First-principles data

With r2SCAN+rVV10, we obtain for bis(ethylbenzene)molybdenum adsorbed on a full inhibitor layer of bis(dimethylamino)dimethylsilane (bound by SiMe2(NMe2)2 → SiC4H12N* + C2H6N*; 1.3 per nm²), less one molecule per cell, on bare W(110) (1.48 nm² cell) (remark: crowded by its periodic images) a shortest distance from the molecule's C to the surface's W of 2.22 Å, a shortest distance from the molecule's Mo to the surface's W of 2.44 Å, a height of the precursor's Mo above the undisturbed layer's top heavy atom of -1.6 Å and a net Bader charge of the adsorbed molecule of -1.05 e.